{"formula": "4H-carborundum", "sg": "P6_3mc", "case": "W in an interstitial position (W_i), total spin moment of 1 μB in the +1 charge state and 0 μB in the 0 charge state", "xc": "HISS", "remark": "such values missed their lab check", "relaxation energy in charge state +1, from the equilibrium geometry of charge state 0 [eV]": 0.48, "Huang–Rhys factor for lattice relaxation after the charge-state change 0 → +1, evaluated in charge state +1": 12, "effective phonon energy at charge +1, +1/0 configuration coordinate [meV]": 36, "relaxation energy in charge state 0, from the equilibrium geometry of charge state +1 [eV]": 0.44, "Huang–Rhys factor for lattice relaxation after the charge-state change +1 → 0, evaluated in charge state 0": 9.5, "effective phonon energy at charge 0, +1/0 configuration coordinate [meV]": 40}